HSE gives Mn replacing Zr in m-ZrO₂ (charge -2, spin 5/2, about C1 symmetry, nucleus: Zr with 7 O at 1.97 to 2.33 Å, 3.85 Å from the atom with the most spin) (remark: hardly checked against measurements for such a metal; the isotropic part is numerically unsure by about 3 MHz; the isotropic part lacks core polarization) a principal ⁹¹Zr hyperfine value (smallest in size) of -0.93 MHz, a principal ⁹¹Zr hyperfine value (middle in size) of -0.97 MHz and a principal ⁹¹Zr hyperfine value (largest in size) of -1.50 MHz.